| Formula | System | Functional | Remark | Thermochemical threshold at 0 K [eV] |
|---|---|---|---|---|
| the gas-phase dissociative electron attachment e⁻ + RhOCl2 → RhCl2⁻ + O | - | CCSD(T)//ωB97X-D3(BJ) | not checked against measurements; a large triples correction | 0.28 |
| the gas-phase ion-pair formation e⁻ + FeO → Fe⁺ + O⁻ + e⁻ | - | ωB97M-V//ωB97X-D3(BJ) | not checked against measurements; the double hybrid and the other functionals disagree; a ground state's spin is unsure | 10.41 |
| gas-phase dissociative electron attachment e⁻ + Ir(EtCp) → Ir + EtCp⁻ | - | PBE0-D3(BJ)//ωB97X-D3(BJ) | not checked against measurements; includes a large, rough spin-orbit shift | 1.31 |
| gas-phase DEA pathway of CH₂FCN with CH₂F⁻ as the ionic fragment and CN as the neutral fragment | parent molecule: fluoroacetonitrile | PBE0-D3(BJ)//ωB97X-D3(BJ) | not checked against measurements | 5.04 |
| the gas-phase ion-pair formation e⁻ + BrF2 → BrF⁺ + F⁻ + e⁻ | - | r2SCAN-D4//ωB97X-D3(BJ) | not checked against measurements | 9.97 |
| Ni(O₂CH) + rearranged O₂CH⁺ + 2e⁻ channel in the electron ionization of gas-phase Ni(O₂CH)₂ | - | PBE0-D3(BJ)//ωB97X-D3(BJ) | not checked against measurements; a ground state's spin is unsure | 11.74 |
| gas-phase dissociative electron attachment e⁻ + 2-C5F8 → CF3CCCF2CF2 + F⁻ | parent molecule: octafluoro-2-pentyne | PBE0-D3(BJ)//ωB97X-D3(BJ) | not checked against measurements | 1.91 |
| process ZrH(g) + e⁻ → Zr⁺(g) + H(g) + 2e⁻ | - | CCSD(T)//ωB97X-D3(BJ) | not checked against measurements; a ground state's spin is unsure; an atom's spin-orbit lowering may be too small | 8.98 |
| gas-phase dissociative electron attachment e⁻ + Mg(NH2)(NEtMe) → Mg(NH2)⁻ + NEtMe | - | r2SCAN-D4//ωB97X-D3(BJ) | not checked against measurements | 1.77 |
| process SbO(g) + e⁻ → Sb⁺(g) + O(g) + 2e⁻ | - | r2SCAN-D4//ωB97X-D3(BJ) | not checked against measurements; an atom's spin-orbit lowering may be too small | 13.12 |
| reaction Ni(C₂H₄)(CO)(g) + e⁻ → Ni(C₂H₄)⁻(g) + CO⁺(g) + e⁻ | - | ωB97M-V//ωB97X-D3(BJ) | not checked against measurements; the double hybrid and the other functionals disagree | 15.89 |
| the gas-phase dissociative ionization e⁻ + BMe(NH3) → B(NH3)⁺ + CH3 + 2 e⁻ | - | ωB97M-V//ωB97X-D3(BJ) | not checked against measurements | 9.59 |
| gas-phase ion-pair formation e⁻ + SiH3(CH2tBu) → SiH3⁻ + CH2tBu⁺ (rearranged) + e⁻ | - | B2GP-PLYP-D3(BJ)//ωB97X-D3(BJ) | not checked against measurements | 8.77 |
| process SnCl₂Br(g) + e⁻ → SnCl₂(g) + Br⁺(g) + 2e⁻ | - | CCSD(T)//ωB97X-D3(BJ) | not checked against measurements | 12.93 |
| reaction Mo(CO)₃(g) + e⁻ → Mo(CO)₂⁻(g) + CO⁺(g) + e⁻ | - | B2GP-PLYP-D3(BJ)//ωB97X-D3(BJ) | not checked against measurements | 15.44 |
| gas-phase dissociative ionization e⁻ + ZnCl2(py) → ZnCl2⁺ + pyridine + 2 e⁻ | py: pyridine | ωB97M-V//ωB97X-D3(BJ) | not checked against measurements | 12.83 |
| gas-phase dissociative electron attachment e⁻ + ZnMe(OiPr) → Zn(OiPr)⁻ + CH3 | - | ωB97M-V//ωB97X-D3(BJ) | not checked against measurements | 1.52 |
| gas-phase dissociative ionization e⁻ + YHEt2 → YHEt⁺ (rearranged) + C2H5 + 2 e⁻ | - | B2GP-PLYP-D3(BJ)//ωB97X-D3(BJ) | not checked against measurements | 8.34 |
| gas-phase dissociative electron attachment e⁻ + guan → (CH3)2CHNC(N(CH3)2)NC(CH3)2 + H⁻ | parent molecule: the neutral radical of the N,N'-diisopropyl-2-dimethylamidoguanidinato ligand | PBE0-D3(BJ)//ωB97X-D3(BJ) | not checked against measurements | 0.57 |
| dissociative ionization of gaseous Si₂HCl₅ by electron impact to give rearranged SiCl₃SiHCl⁺, neutral Cl and 2 outgoing electrons | parent molecule: pentachlorodisilane | CCSD(T)//ωB97X-D3(BJ) | not checked against measurements | 12.14 |
| the gas-phase ion-pair formation e⁻ + Mg(NHMe)2 → Mg(NHMe)⁻ + NHMe⁺ (rearranged) + e⁻ | - | CCSD(T)//ωB97X-D3(BJ) | not checked against measurements | 8.08 |
| electron-attachment-induced cleavage of vapor-phase Al(O)H into neutral AlH and the atomic oxygen anion | - | PBE0-D3(BJ)//ωB97X-D3(BJ) | not checked against measurements | 3.66 |
| the gas-phase ion-pair formation e⁻ + SnMe3(NMe2) → SnMe3⁺ + NMe2⁻ + e⁻ | - | r2SCAN-D4//ωB97X-D3(BJ) | not checked against measurements | 8.42 |
| gas-phase electron-impact dissociative ionization e + CoOBr → CoO⁺ + Br + 2e | - | B2GP-PLYP-D3(BJ)//ωB97X-D3(BJ) | not checked against measurements | 12.23 |
| gas-phase ion-pair formation e⁻ + SiMe3(OtBu) → SiMe3⁺ + OtBu⁻ + e⁻ | - | PBE0-D3(BJ)//ωB97X-D3(BJ) | not checked against measurements | 9.35 |
| gas-phase dissociative ionization e⁻ + 1-C4H8 → CH3CHCHCH2⁺ + H + 2 e⁻ | parent molecule: 1-butene | ωB97M-V//ωB97X-D3(BJ) | - | 10.86 |
| gas-phase dissociative ionization e⁻ + ScCl2(OiPr) → ScCl2⁺ + OiPr + 2 e⁻ | - | r2SCAN-D4//ωB97X-D3(BJ) | not checked against measurements | 12.02 |
| gas-phase negative ion formation via e⁻ + GeCl₃Br → GeCl₂Br⁻ + Cl | - | ωB97M-V//ωB97X-D3(BJ) | not checked against measurements | -0.15 |
| the gas-phase dissociative ionization e⁻ + OAc → CO2⁺ + CH3 + 2 e⁻ | parent molecule: the neutral radical of the acetato ligand | ωB97M-V//ωB97X-D3(BJ) | not checked against measurements | 13.07 |
| gas-phase electron-impact dissociative ionization e + RuF₃(OH) → RuF₂(OH)⁺ + F + 2e | - | CCSD(T)//ωB97X-D3(BJ) | not checked against measurements; a ground state's spin is unsure | 13.25 |
| gas-phase dissociative electron attachment e⁻ + SiI(NMe2) → SiI⁻ + NMe2 | - | r2SCAN-D4//ωB97X-D3(BJ) | not checked against measurements | 2.04 |
| process VCl(g) + e⁻ → V⁺(g) + Cl(g) + 2e⁻ | - | PBE0-D3(BJ)//ωB97X-D3(BJ) | not checked against measurements | 11.04 |